Computed values

r2SCAN+rVV10 with HSE06 band edges gives the point defect Cu(As) in monoclinic CuAsO4 in C2/m, monoclinic (remark: further charges may be stable) an unpaired electron number in the q = 0 state of 0.00 and an unpaired electron number in the q = -1 state of 1.

DD-RSH-CAM gives the point defect In(Zn) in hexagonal zinc sulfide (remark: further charges may be stable) a (+/-) thermodynamic transition level above the valence band edge of 3.65 eV and a (+/-) thermodynamic transition level below the conduction band edge of 0.51 eV.

r²SCAN gives a neutral Cu vacancy in Cu2InBS4 in I-4 (site 2c at 0 0.5 0.25, Cu-rich) an unrelaxed defect formation energy of 0.71 eV.

r2SCAN with HSE06 band edges gives the point defect In(Ge) in rhombohedral Al6Ge5 in R-3c, rhombohedral (Wyckoff position 12c at (0, 0, 0.14), growth conditions giving the defect its lowest formation energy) a defect formation enthalpy with the Fermi energy at midgap of 0.91 eV.

r2SCAN with HSE06 band edges predicts that the point defect Cr(Zr) in orthorhombic HZO in Cmmm, orthorhombic has a (-/2-) thermodynamic transition level above the valence band edge of 4.70 eV and a (-/2-) thermodynamic transition level below the conduction band edge of 0.60 eV.

r2SCAN with HSE06 band edges gives Cd on S's site in CdBeS2 in Pna21 (site 4a at 0.05 0.6 0.66) (remark: further charges may be stable) a ZPL for capture of a valence-band hole (initial charge state +1) of 2.16 eV, a lattice reorganization energy λ (h⁺ capture, initial q = +1) of 0.60 eV, an average phonon energy for hole capture in charge state +1 of 40 meV, a classical barrier height Eb for nonradiative h⁺ capture at q = +1 of 1.01 eV, a luminescence band maximum for radiative capture of a hole by the defect with charge +1 of 1.56 eV and a spectral width of the emission at T = 300 K (h⁺ capture, initial q = +1) of 0.45 eV.

r²SCAN predicts that the (1 0 1) surface of tetragonal VAuAl in P4/nmm, tetragonal (Au-terminated, with V beneath) has a work function Φ of 3.9 eV.

r²SCAN predicts that the (0001) surface of trigonal KCdZn2(BO3)2F in P-31c, trigonal (terminated by half a layer of KF, with Zn beneath) has a tensile surface stress τ averaged over in-plane directions of 0.1 N/m.